Calculated properties

Compound  Space group  Functional  Result  lab value
SbSeI  Pnma, #62  r2SCAN+rVV10 shifted to the HSE06 gap  n(0) 3.23; ion-clamped dielectric constant 10.4; index of refraction n for 589 nm light 4.05; long-wavelength refractive-index anisotropy 0.565; double refraction for 589 nm light 0.963; threshold energy for direct absorption of 1 per micrometer 2.10 eV  -
La2SeS2  Cmc2_1, #36  r2SCAN+rVV10 shifted to the HSE06 gap  n(0) 2.72; ion-clamped dielectric constant 7.41; index of refraction n for 589 nm light 2.99; long-wavelength refractive-index anisotropy 0.154; double refraction for 589 nm light 0.242; threshold energy for direct absorption of 1 per micrometer 1.93 eV  -
Cs2PbBr2Cl4  I4/mmm, #139  r2SCAN+rVV10 shifted to the HSE06 gap  n(0) 1.92; ion-clamped dielectric constant 3.69; index of refraction n for 589 nm light 2.15; long-wavelength refractive-index anisotropy 0.087; double refraction for 589 nm light 0.113; threshold energy for direct absorption of 1 per micrometer 2.14 eV  -
Cs3TlF6  I4/mmm, #139  r2SCAN shifted to the HSE06 gap  n(0) 1.51; ion-clamped dielectric constant 2.27; index of refraction n for 589 nm light 1.52; long-wavelength refractive-index anisotropy 0.000; double refraction for 589 nm light 0.000; Abbe number (ν_d) 56  -
N2S3Cl2  P2_1, #4  r2SCAN+rVV10 shifted to the HSE06 gap  n(0) 2.32; ion-clamped dielectric constant 5.36; index of refraction n for 589 nm light 2.61; long-wavelength refractive-index anisotropy 0.306; double refraction for 589 nm light 0.425; threshold energy for direct absorption of 1 per micrometer 2.62 eV  -
K2UZrO6  Fm-3m  r2SCAN shifted to the HSE06 gap  n(0) 2.02; ion-clamped dielectric constant 4.10; index of refraction n for 589 nm light 2.08; Abbe number (ν_d) 24; threshold energy for direct absorption of 1 per micrometer 4.45 eV; calculated excess of the optical onset over the energy gap 0.58 eV  -
C28H24N6  P-1, #2  r2SCAN+rVV10 shifted to the HSE06 gap  n(0) 1.85; ion-clamped dielectric constant 3.43; index of refraction n for 589 nm light 1.92; long-wavelength refractive-index anisotropy 0.477; double refraction for 589 nm light 0.567; Abbe number (ν_d) 16  -
Y5Tc2O12  C2/m, #12  r2SCAN shifted to the HSE06 gap  n(0) 2.49; ion-clamped dielectric constant 6.21; index of refraction n for 589 nm light 2.06; long-wavelength refractive-index anisotropy 0.812; double refraction for 589 nm light 0.394; threshold energy for direct absorption of 1 per micrometer 1.32 eV  -
C14H24Si2  C2/m, #12  r2SCAN+rVV10 shifted to the HSE06 gap  n(0) 1.65; ion-clamped dielectric constant 2.74; index of refraction n for 589 nm light 1.68; long-wavelength refractive-index anisotropy 0.020; double refraction for 589 nm light 0.023; Abbe number (ν_d) 33  -
RbCaTmBr6  P-31c, #163  r2SCAN+rVV10 shifted to the HSE06 gap  n(0) 1.72; ion-clamped dielectric constant 2.95; index of refraction n for 589 nm light 1.75; long-wavelength refractive-index anisotropy 0.008; double refraction for 589 nm light 0.009; Abbe number (ν_d) 34  -
Tl3Bi2NpSe6  C2/m  r2SCAN+rVV10 shifted to the HSE06 gap  n(0) 3.41; ion-clamped dielectric constant 11.6; index of refraction n for 589 nm light 4.15; long-wavelength refractive-index anisotropy 0.059; double refraction for 589 nm light 0.180; threshold energy for direct absorption of 1 per micrometer 1.52 eV  -
RbIn2PaBr8  P2/m  r2SCAN+rVV10 shifted to the HSE06 gap  n(0) 2.06; ion-clamped dielectric constant 4.23; index of refraction n for 589 nm light 1.98; long-wavelength refractive-index anisotropy 0.174; double refraction for 589 nm light 0.299; threshold energy for direct absorption of 1 per micrometer 1.90 eV  -
C8H5NO4  Pna2_1, #33  r2SCAN+rVV10 shifted to the HSE06 gap  n(0) 1.82; ion-clamped dielectric constant 3.30; index of refraction n for 589 nm light 1.88; long-wavelength refractive-index anisotropy 0.342; double refraction for 589 nm light 0.392; Abbe number (ν_d) 16  -
Ba2NbF8  Cm  r2SCAN shifted to the HSE06 gap  n(0) 1.58; ion-clamped dielectric constant 2.51; index of refraction n for 589 nm light 1.60; long-wavelength refractive-index anisotropy 0.012; double refraction for 589 nm light 0.016; threshold energy for direct absorption of 1 per micrometer 3.76 eV  -
C7H3OClF2  P-1, #2  r2SCAN+rVV10 shifted to the HSE06 gap  n(0) 1.78; ion-clamped dielectric constant 3.17; index of refraction n for 589 nm light 1.83; long-wavelength refractive-index anisotropy 0.437; double refraction for 589 nm light 0.502; Abbe number (ν_d) 19  -
Pm(SeO3)Cl  Pnma, #62  r2SCAN shifted to the HSE06 gap  n(0) 1.78; ion-clamped dielectric constant 3.16; index of refraction n for 589 nm light 1.81; long-wavelength refractive-index anisotropy 0.096; double refraction for 589 nm light 0.104; Abbe number (ν_d) 40  -
La4PtBr5  P-1, #2  r2SCAN+rVV10 shifted to the HSE06 gap  n(0) 4.61; ion-clamped dielectric constant 21.2; index of refraction n for 589 nm light 1.62; long-wavelength refractive-index anisotropy 3.273; double refraction for 589 nm light 0.330; threshold energy for direct absorption of 1 per micrometer 0.42 eV  -
CsSrDyCl6  P312, #149  r2SCAN+rVV10 shifted to the HSE06 gap  n(0) 1.60; ion-clamped dielectric constant 2.55; index of refraction n for 589 nm light 1.62; long-wavelength refractive-index anisotropy 0.009; double refraction for 589 nm light 0.009; Abbe number (ν_d) 45  -
Rb2PtAuO4  Amm2, #38  r2SCAN shifted to the HSE06 gap  n(0) 2.11; ion-clamped dielectric constant 4.44; long-wavelength refractive-index anisotropy 0.987; double refraction for 589 nm light 1.993; threshold energy for direct absorption of 1 per micrometer 1.75 eV; calculated excess of the optical onset over the energy gap 0.05 eV  -
C16H28Co2N2O22P4  P-1, #2  r2SCAN+rVV10 shifted to the HSE06 gap  n(0) 1.64; ion-clamped dielectric constant 2.70; index of refraction n for 589 nm light 1.66; long-wavelength refractive-index anisotropy 0.185; double refraction for 589 nm light 0.199; Abbe number (ν_d) 45  -
NiCl2·4H2O  P2_1/c, #14  r2SCAN+U+rVV10 shifted to the HSE06 gap  n(0) 1.64; ion-clamped dielectric constant 2.69; index of refraction n for 589 nm light 1.66; long-wavelength refractive-index anisotropy 0.048; double refraction for 589 nm light 0.051; Abbe number (ν_d) 54  -
C15H13FO2  P-1, #2  r2SCAN+rVV10 shifted to the HSE06 gap  n(0) 1.77; ion-clamped dielectric constant 3.14; index of refraction n for 589 nm light 1.81; long-wavelength refractive-index anisotropy 0.293; double refraction for 589 nm light 0.324; Abbe number (ν_d) 24  -
HfO2  Pbca, #61  r2SCAN shifted to the HSE06 gap  n(0) 2.07; ion-clamped dielectric constant 4.28; index of refraction n for 589 nm light 2.10; long-wavelength refractive-index anisotropy 0.060; double refraction for 589 nm light 0.065; Abbe number (ν_d) 48  HfO2 (phase not stated): refractive index = 1.95 (infrared), electronic permittivity = 4 (refractive index squared)
C6H16Cl6N4O4Re  P-1, #2  r2SCAN+rVV10 shifted to the HSE06 gap  n(0) 1.80; ion-clamped dielectric constant 3.25; index of refraction n for 589 nm light 1.86; long-wavelength refractive-index anisotropy 0.257; double refraction for 589 nm light 0.315; Abbe number (ν_d) 19  -